PET-OMat-S (machine-learned potential) gives Al2Sn2Se3S (No. 42) (-3% uniaxial strain along [010]) an E_strained − E_unstrained of 2.462 meV/atom and a σ (uniaxial, tension positive) of -1.012 GPa.
r2SCAN gives Ga2Al4P5As (No. 156) a low-frequency dielectric constant of 10.
BLYP predicts that RbPN2 (No. 227) (remark: doubtful: it includes the strain energy of another functional's geometry) has an enthalpy of formation of -0.4 eV atom⁻¹.
LDA predicts that aluminum thiophosphate (No. 82) (-3% biaxial strain in the (001) plane) has a computed Eg^dir of 2.483 eV.